| Crystal | Space group | Case | Functional | Remark | Isotropic hyperfine parameter a for ¹⁷O [MHz] | Electron–nuclear dipolar coupling constant T for ¹⁷O (A∥ = A_iso + 2T) [MHz] |
|---|---|---|---|---|---|---|
| quartz (silica) | #154 | As–B complex (As_{Si}–B_{Si}), charge -1, spin 1/2, about C1 symmetry, nucleus: O with 1 B at 1.49 Å and 1 As at 1.77 Å, 1.77 Å from the atom with the most spin | r²SCAN on HSE06 geometries | this charge is never the stable one; in a test radical the isotropic part was over 25% off the all-electron value | -81.6 | -51.7 |